Computed values

Y3Au7Ge4 (C2/m)
functional: DFT-r2SCAN
interband contribution to ε_2 at 0.5 eV: 46
interband contribution to ε_2 at 0.75 eV: 41
interband contribution to ε_2 at 1 eV: 31
interband contribution to ε_2 at 1.25 eV: 27
interband contribution to ε_2 at 1.5 eV: 30
interband contribution to ε_2 at 2 eV: 23